{"compound": "Si(111) surface with each topmost Si atom bonded to one H atom", "system": "etch step (*Si)3Si• + SF4(g) → (*Si)3SiF + SF3(g) (the dangling bond taking F from SF4), 1.15 nm² cell", "method": "transition-state theory on HSE06-D3(BJ)//r2SCAN+rVV10 with a ωB97M-V cluster correction", "remark": "r2SCAN+rVV10 missed its lab check on barriers; semilocal DFT tends to lower or remove radicals' barriers", "decadic logarithm of the barrier-crossing frequency per vacant site in s⁻¹ from the gas at 1 Torr and 25 °C": -2.0, "decadic logarithm of the barrier-crossing frequency per vacant site in s⁻¹ from the gas at 1 Torr and 250 °C": -0.4, "decadic logarithm of the barrier-crossing frequency per vacant site in s⁻¹ from the gas at 1 Torr and 600 °C": 0.7, "log10 of the rate constant in s⁻¹ for reaction from the adsorbed state at 25 °C": 5.4, "log10 of the rate constant in s⁻¹ for reaction from the adsorbed state at 250 °C": 8.7, "log10 of the rate constant in s⁻¹ for reaction from the adsorbed state at 600 °C": 10.5}
{"compound": "α-quartz SiO2(0001) with a silanol number of 9.7 OH/nm² (all geminal)", "system": "etch step (*O)SiF3 + COF2(g) → *OCOF + SiF4(g) (COF2 breaking the last Si-O back bond; once the site has reacted with 1 HF), 1.44 nm² cell", "method": "transition-state theory on HSE06-D3(BJ)//r2SCAN+rVV10", "remark": "r2SCAN+rVV10 missed its lab check on barriers", "decadic logarithm of the barrier-crossing frequency per vacant site in s⁻¹ from the gas at 1 Torr and 25 °C": -49.5, "decadic logarithm of the barrier-crossing frequency per vacant site in s⁻¹ from the gas at 1 Torr and 250 °C": -28.7, "decadic logarithm of the barrier-crossing frequency per vacant site in s⁻¹ from the gas at 1 Torr and 600 °C": -17.4, "log10 of the rate constant in s⁻¹ for reaction from the adsorbed state at 25 °C": -41.0, "log10 of the rate constant in s⁻¹ for reaction from the adsorbed state at 250 °C": -19.2}
{"compound": "otherwise Cl-passivated Si(001)-2×1 surface", "system": "reaction C2H2(g) → C2H2* (addition to dangling bonds; one C atom bonds to each site) at the two atoms of one dimer (bare Ge and bare Ge), 2.36 nm² cell", "method": "transition-state theory on r2SCAN+rVV10", "remark": "this method missed its lab check on barriers", "log10 of the number of barrier crossings per second per free site from the gas at 1 Torr, 1000 °C": 4.7, "log10 of the rate constant in s⁻¹ from the adsorbed state at 400 °C": 10.8, "log10 of the rate constant in s⁻¹ from the adsorbed state at 600 °C": 11.2, "log10 of the rate constant in s⁻¹ from the adsorbed state at 800 °C": 11.4, "log10 of the rate constant in s⁻¹ from the adsorbed state at 1000 °C": 11.5}
{"compound": "Cl-covered Ge(110)", "system": "reaction SiH4(g) + Cl* → H* + SiH3Cl(g) (exchange with a surface group; the two bonds swap partners) at a surface Ge atom, 1.36 nm² cell", "method": "transition-state theory on rev-vdW-DF2//r2SCAN+rVV10", "remark": "not checked against measurements; includes the strain of a crowded layer", "log10 of the number of barrier crossings per second per free site from the gas at 1 Torr, 300 °C": -10.7, "log10 of the number of barrier crossings per second per free site from the gas at 1 Torr, 400 °C": -8.7, "log10 of the number of barrier crossings per second per free site from the gas at 1 Torr, 500 °C": -7.2, "log10 of the rate constant in s⁻¹ from the adsorbed state at 300 °C": -4.7, "log10 of the rate constant in s⁻¹ from the adsorbed state at 400 °C": -2.5, "log10 of the rate constant in s⁻¹ from the adsorbed state at 500 °C": -0.8}